Simulation summary

At the ωB97X-D3(BJ) level, the reactant complex of the gas-phase protolysis Mo((CH3)3CN)2Cl2 + CH3OH → Mo((CH3)3CN)2(CH3O)Cl + HCl (singlet spin state) shows an entropy change from the isolated reactants at 298 K and 1 bar of -167.9 J/(mol K) and a net charge of the first reactant fragment from Hirshfeld population analysis of -0.14 e. At the ωB97X-D3(BJ) level, an intermediate of the gas-phase oxidative addition Cu(hfac) + SiH2Cl2 → Cu(SiH2Cl)(hfac)Cl (singlet, with both the old and the new bonds; hfac: hexafluoroacetylacetonate) shows an entropy change from the isolated reactants at 298 K and 1 bar of -160.4 J/(mol K) and a net charge of the first reactant fragment from Hirshfeld population analysis of -0.12 e. According to ωB97X-D3(BJ), an intermediate of the gas-phase ligand exchange Ir(EtCp)(CO)2 + AlH3 → IrH(CO)2 + AlH2(EtCp) (spin multiplicity 1, containing both the breaking and the forming bonds) has an entropy change from the isolated reactants at 298 K and 1 bar of -145.6 J/(mol K), a length of the additional Ir-Al bond between the two reactants of 2.59 Å, an Ir–Al Mayer BO (additional inter-reactant bond) of 0.49 and a net charge of the first reactant fragment from Hirshfeld population analysis of 0.10 e. According to ωB97X-D3(BJ), the reactant complex of the gas-phase protolysis Ta(CH3)3Cl2 + CH3SH → Ta(CH3S)(CH3)2Cl2 + CH4 (singlet) has an entropy change from the isolated reactants at 298 K and 1 bar of -163.2 J/(mol K) and a net charge of the first reactant fragment from Hirshfeld population analysis of -0.22 e. At the ωB97X-D3(BJ) level, the reactant complex of the gas-phase reaction HfCpCl3 + Si(OH)(OSiH3)3 → Hf(OH)Cl3 + Si(OSiH3)3(cyclo[CHCHCHCHCH]) (singlet; second reactant: a molecular model of a lone silanol; surface modeled: silica) shows an entropy change from the isolated reactants at 298 K and 1 bar of -228.7 J/(mol K) and a net charge of the first reactant fragment from Hirshfeld population analysis of -0.06 e. According to ωB97X-D3(BJ), the reactant complex of the gas-phase ligand exchange MgCp2 + AlCl3 → MgCpCl + AlCpCl2 (singlet spin state) has an entropy change from the isolated reactants at 298 K and 1 bar of -156.5 J/(mol K) and a net charge of the first reactant fragment from Hirshfeld population analysis of 0.36 e. At the ωB97X-D3(BJ) level, the reactant complex (RC) for the ligand-exchange reaction PtHF5 + BH3 → PtH2F4 + BH2F in the gas phase (on the triplet surface) (remark: a species has a lower, rearranged form) shows an entropy change from the isolated reactants at 298 K and 1 bar of -133.2 J/(mol K). According to ωB97X-D3(BJ), the entrance-channel complex of the gas-phase TaF5 + PH3 → Ta(PH2)F4 + HF protolysis (singlet spin state) has an entropy change from the isolated reactants at 298 K and 1 bar of -137.3 J/(mol K) and a net charge of the first reactant fragment from Hirshfeld population analysis of -0.31 e.